- amorphous phase of In-Ga-Zn-O with 1:3:2 cation stoichiometry, O atom (bonded to 1 Ga and 2 Zn; 3.24 Å from the defect) at interstitial H (charge -1; as a hydroxyl; nearest metals Ga at 2.4 Å, In at 2.7 Å, In at 2.8 Å, Ga at 3.1 Å and Zn at 3.4 Å): LAK on r2SCAN geometries (remark: such values missed their lab check; a learned potential made the glass; metals trap two of the electrons, and in HSE06 such forms are almost never as stable as charge +1) electric quadrupole coupling constant C_Q of the O-17 nucleus 4.49 MHz
- amorphous In-Ga oxide (In:Ga = 1:2), O atom (bonded to 1 In and 3 Ga; 2.56 Å from the defect) at an O vacancy holding one H (charge +1; as H on metal; the missing O was bonded to 2 In and 2 Ga; nearest metals Ga at 1.8 Å, Ga at 2.2 Å, In at 2.3 Å, In at 2.7 Å and Ga at 3.5 Å): HSE06 on r2SCAN geometries (remark: such values missed their lab check; a learned potential made the glass; includes a lasting rearrangement of the glass) electric quadrupole coupling constant C_Q of the O-17 nucleus -2.80 MHz
- amorphous InGaZnO4 with a low mass density of 4.75 g cm⁻³, O atom (bonded to 1 In, 1 Ga and 1 Zn; 3.66 Å from the defect) at interstitial H (charge -1; as a hydroxyl; nearest metals Ga at 2.4 Å, Zn at 2.6 Å, In at 2.8 Å, Zn at 3.3 Å and Zn at 3.4 Å): r2SCAN (remark: such values missed their lab check; a learned potential made the glass; metals trap two of the electrons, and in HSE06 such forms are almost never as stable as charge +1; includes a lasting rearrangement of the glass) electric quadrupole coupling constant C_Q of the O-17 nucleus 4.73 MHz, electric-field-gradient (EFG) asymmetry η 0.41
- amorphous phase of In-Ga-Zn-O with 5:1:6 cation stoichiometry, O atom (bonded to 1 In, 1 Ga and 1 Zn; 3.85 Å from the defect) at an O vacancy holding two H (charge 0; as two H on metals; the missing O was bonded to 2 In and 1 Ga; nearest metals Ga at 1.8 Å, In at 2.1 Å, Zn at 3.0 Å, In at 3.2 Å and Zn at 3.4 Å): HSE06 on r2SCAN geometries (remark: such values missed their lab check; a learned potential made the glass; includes a lasting rearrangement of the glass) electric quadrupole coupling constant C_Q of the O-17 nucleus -4.89 MHz
- amorphous phase of In-Ga-Zn-O with 2:1:2 cation stoichiometry, O atom (bonded to 2 Ga and 1 Zn; 3.03 Å from the defect) at an O vacancy (charge +2; the missing O was bonded to 1 Ga and 3 Zn; nearest metals Ga at 1.8 Å, Zn at 2.0 Å, Zn at 2.2 Å, Zn at 2.7 Å and In at 3.6 Å): LAK on r2SCAN geometries (remark: such values missed their lab check; a learned potential made the glass) electric quadrupole coupling constant C_Q of the O-17 nucleus -4.43 MHz
- amorphous InGaO_x (In/Ga = 1/1), O atom (bonded to 3 In and 1 Ga at 2.03 to 2.29 Å), melt-quench model no. 1, without defects: LAK on r2SCAN geometries (remark: such values missed their lab check; a learned potential made the glass) electric quadrupole coupling constant C_Q of the O-17 nucleus -1.63 MHz
- amorphous phase of In-Ga-Zn-O with 5:1:3 cation stoichiometry, O atom (bonded to 2 In and 2 Zn at 2.04 to 2.17 Å), melt-quench model no. 2, without defects: HSE06 on r2SCAN geometries (remark: such values missed their lab check; a learned potential made the glass) electric quadrupole coupling constant C_Q of the O-17 nucleus 2.69 MHz
- amorphous phase of In-Ga-Zn-O with 1:3:6 cation stoichiometry, O atom (bonded to 1 In, 1 Ga and 1 Zn; to 1 In, 1 Ga and 2 Zn without the defect; 2.54 Å from the defect) at an O vacancy (charge 0; the missing O was bonded to 1 Ga and 3 Zn; nearest metals Zn at 1.5 Å, Zn at 1.6 Å, Zn at 1.9 Å, Ga at 2.6 Å and Zn at 3.1 Å): r2SCAN (remark: such values missed their lab check; a learned potential made the glass; includes a lasting rearrangement of the glass) electric quadrupole coupling constant C_Q of the O-17 nucleus 4.83 MHz, electric-field-gradient (EFG) asymmetry η 0.88
- amorphous In-Ga-Zn oxide (In:Ga:Zn = 2:2:1), O atom (bonded to 3 In and 1 Zn; 2.11 Å from the defect) at interstitial H (charge +1; as a hydroxyl; nearest metals In at 2.5 Å, In at 2.7 Å, In at 2.7 Å, In at 2.7 Å and Zn at 2.7 Å): LAK on r2SCAN geometries (remark: such values missed their lab check; a learned potential made the glass; includes a lasting rearrangement of the glass) electric quadrupole coupling constant C_Q of the O-17 nucleus -1.57 MHz
- amorphous phase of In-Ga-Zn-O with 3:1:2 cation stoichiometry, O atom (bonded to 1 In and 2 Zn; 3.43 Å from the defect) at an O vacancy (charge 0; the missing O was bonded to 1 In, 1 Ga and 2 Zn; nearest metals In at 1.4 Å, Zn at 1.8 Å, Zn at 2.6 Å, Ga at 3.0 Å and Ga at 3.6 Å): LAK on r2SCAN geometries (remark: such values missed their lab check; a learned potential made the glass) electric quadrupole coupling constant C_Q of the O-17 nucleus 2.91 MHz
- amorphous phase of In-Ga-Zn-O with 2:1:1 cation stoichiometry, O atom (bonded to 1 In and 2 Ga; 3.25 Å from the defect) at an O vacancy (charge 0; the missing O was bonded to 3 In; nearest metals In at 1.7 Å, In at 1.9 Å, In at 2.3 Å, In at 3.1 Å and Ga at 3.3 Å): r2SCAN (remark: such values missed their lab check; a learned potential made the glass) electric quadrupole coupling constant C_Q of the O-17 nucleus 4.17 MHz, electric-field-gradient (EFG) asymmetry η 0.55
- amorphous phase of In-Ga-Zn-O with 4:1:1 cation stoichiometry, O atom (bonded to 1 In, 1 Ga and 1 Zn; 3.94 Å from the defect) at an O vacancy holding one H (charge -1; as H on metal; the missing O was bonded to 3 In and 1 Ga; nearest metals In at 2.2 Å, In at 2.2 Å, Ga at 2.6 Å, In at 2.9 Å and In at 3.0 Å): r2SCAN (remark: such values missed their lab check; a learned potential made the glass; metals trap two of the electrons, and in HSE06 such forms are almost never as stable as charge +1; includes a lasting rearrangement of the glass) electric quadrupole coupling constant C_Q of the O-17 nucleus 4.84 MHz, electric-field-gradient (EFG) asymmetry η 0.66
- In2O3 in the amorphous phase, O atom (bonded to 4 In; 3.29 Å from the defect) at interstitial H (charge -1; as a hydroxyl; nearest metals In at 2.7 Å, In at 2.8 Å, In at 2.9 Å, In at 3.0 Å and In at 3.1 Å): LAK on r2SCAN geometries (remark: such values missed their lab check; a learned potential made the glass; it may ionize in a larger cell; metals trap two of the electrons, and in HSE06 such forms are almost never as stable as charge +1) electric quadrupole coupling constant C_Q of the O-17 nucleus -1.89 MHz
- amorphous Ga2O3, O atom (bonded to 3 Ga; 3.75 Å from the defect) at interstitial H (charge -1; as a hydroxyl; nearest metals Ga at 2.5 Å, Ga at 2.5 Å, Ga at 2.6 Å, Ga at 2.7 Å and Ga at 2.7 Å): LAK on r2SCAN geometries (remark: such values missed their lab check; a learned potential made the glass; metals trap two of the electrons, and in HSE06 such forms are almost never as stable as charge +1; includes a lasting rearrangement of the glass) electric quadrupole coupling constant C_Q of the O-17 nucleus 5.55 MHz
- amorphous In-Ga-Zn oxide (In:Ga:Zn = 2:3:1), O atom (bonded to 3 In and 1 Zn; 2.71 Å from the defect) at an O vacancy holding one H (charge -1; as H on metal; the missing O was bonded to 2 In, 1 Ga and 1 Zn; nearest metals In at 1.5 Å, In at 1.8 Å, In at 2.6 Å, In at 2.8 Å and Ga at 3.4 Å): r2SCAN (remark: such values missed their lab check; a learned potential made the glass; metals trap two of the electrons, and in HSE06 such forms are almost never as stable as charge +1) electric quadrupole coupling constant C_Q of the O-17 nucleus -2.38 MHz, electric-field-gradient (EFG) asymmetry η 0.17
- amorphous phase of In-Ga-Zn-O with 3:1:1 cation stoichiometry, O atom (bonded to 1 In and 2 Ga; 3.53 Å from the defect) at interstitial H (charge -1; as a hydroxyl; nearest metals Zn at 2.3 Å, Zn at 2.5 Å, In at 2.5 Å, In at 2.8 Å and Ga at 3.0 Å): HSE06 on r2SCAN geometries (remark: such values missed their lab check; a learned potential made the glass; metals trap two of the electrons, and in HSE06 such forms are almost never as stable as charge +1; includes a lasting rearrangement of the glass) electric quadrupole coupling constant C_Q of the O-17 nucleus 6.27 MHz
- amorphous InGaO_x (In/Ga = 1/5), O atom (bonded to 1 In and 3 Ga; 2.99 Å from the defect) at an O vacancy holding one H (charge +1; as H on metal; the missing O was bonded to 3 Ga; nearest metals Ga at 1.8 Å, Ga at 1.8 Å, Ga at 2.2 Å, Ga at 3.5 Å and Ga at 3.9 Å): r2SCAN (remark: such values missed their lab check; a learned potential made the glass) electric quadrupole coupling constant C_Q of the O-17 nucleus -3.00 MHz, electric-field-gradient (EFG) asymmetry η 0.59
- amorphous InZnO_x (In/Zn = 1/1), O atom (bonded to 4 In; 3.47 Å from the defect) at an O vacancy (charge 0; the missing O was bonded to 3 In; nearest metals In at 1.8 Å, In at 1.9 Å, In at 2.7 Å, Zn at 3.0 Å and Zn at 3.3 Å): LAK on r2SCAN geometries (remark: such values missed their lab check; a learned potential made the glass) electric quadrupole coupling constant C_Q of the O-17 nucleus -1.88 MHz
- amorphous phase of In-Ga-Zn-O with 4:2:3 cation stoichiometry, O atom (bonded to 1 Ga and 3 Zn; 3.46 Å from the defect) at an O vacancy (charge +2; the missing O was bonded to 1 In, 1 Ga and 1 Zn; nearest metals Zn at 2.0 Å, Ga at 2.5 Å, In at 2.5 Å, Zn at 3.2 Å and Ga at 3.6 Å): LAK on r2SCAN geometries (remark: such values missed their lab check; a learned potential made the glass; the sign means little, as η is near 1) electric quadrupole coupling constant C_Q of the O-17 nucleus 3.01 MHz
- amorphous phase of In-Ga-Zn-O with 1:1:4 cation stoichiometry, O atom (bonded to 1 Ga and 3 Zn at 1.90 to 2.08 Å), melt-quench model no. 4, without defects: r2SCAN with semicore states (remark: such values missed their lab check; a learned potential made the glass) electric quadrupole coupling constant C_Q of the O-17 nucleus -3.61 MHz